Formula  System  Method  Remark  Isotropic ⁴⁷Ti hyperfine coupling a [MHz]  Axial ⁴⁷Ti hyperfine coupling b (A∥ = a + 2b) [MHz]
anatase (titanium(IV) oxide)  Cr$_{\mathrm{Ti}}$, charge 0, spin 1, about C2v symmetry, nucleus: Ti with 6 O at 1.86 to 2.04 Å, 3.02 Å from the atom with the most spin, mean of 2 alike  HSE06  hardly checked against measurements for such a metal  -3.09  -0.32